Computed values

[PBEsol on HSE06 geometries] m-hafnia, Nb–Sr complex (NbHf–SrHf), charge -2, spin 1/2, about C1 symmetry, nucleus: Sr with 7 O at 2.29 to 2.47 Å, part of the defect, 3.31 Å from the atom with the most spin: ⁸⁷Sr quadrupole coupling e²Qq/h = 38.5 MHz, Voronoi spin population of the atom = 0.001 electrons